Computed values

| formula | symmetry | case | functional | remark | result |
|---|---|---|---|---|---|
| Mg2CrTaN4 | P2/m | -1.5% uniaxial strain along [100] | SevenNet-0 (machine-learned potential) | - | average volume per atom 10 Å³ per atom |
| Zn₂Nb₃ | I4/mmm, tetragonal | - | LDA | doubtful: it includes the strain energy of another functional's geometry | formation enthalpy 0.1 eV per atom |
| MnSbS₂Br | C2/m, monoclinic | (001) in-plane biaxial strain of -2% | HSEsol | - | magnetic moment per atom 1.0 μB per atom |
| Nb₂Mg₃S₈ | C2/m, monoclinic | - | SCAN0 | - | calculated VBM–CBM gap 3.5 eV |
| Re₂W₂S₅Te₃ | P3m1, trigonal | - | LDA | doubtful: it includes the strain energy of another functional's geometry | formation enthalpy -0.5 eV per atom |
| PtSc₆Se₂ | P-62m, hexagonal | - | SCAN+rVV10 | - | calculated VBM–CBM gap 0.0 eV |
| Be₂BaNa₂F₈ | R-3m, rhombohedral | - | PBEsol | - | electron effective mass m* 0.55 m_e |
| VS2 | P-6m2 | - | LDA | - | magnetic moment per atom 0.0 μB per atom |
| Pd₃Ti | Pmmn, orthorhombic | +3% biaxial (001) strain at constant perpendicular cell length | r2SCAN | - | nearest-neighbor distance averaged over all atoms 2.766 Å; shortest Pd nearest-neighbour distance 2.761 Å; largest Pd–ligand distance in the first coordination shell 2.870 Å |
| MgNi₈ | I4/mmm, tetragonal | - | PBEsol | - | lowest zone-center optical phonon frequency (negative if imaginary) 155.8 cm^-1 |
| BAl₃AsSb₃ | P3m1, trigonal | - | PBEsol | - | average volume per atom 25 Å³ per atom |
| Ga₂AsBi | I-42d, tetragonal | P = 1.5 GPa | PET-OMAD-S (machine-learned potential) | - | average volume per atom 26 Å³ per atom |
| Bi4Sb2Se9 | Cm | - | PET-OMat-S+D3(BJ) (machine-learned potential) | - | average volume per atom 28 Å³ per atom |
| TaWV2Se8 | Imm2 | spins ferromagnetic | r2SCAN | - | magnetic moment per atom 0.2 μB per atom |
| Cd₄BeMgS₆ | Cm, monoclinic | - | PBEsol | - | calculated lowest direct band-gap energy E_dir 1.800 eV |
| SnAuNi | F-43m, cubic | - | r2SCAN | - | average volume per atom 19 Å³ per atom |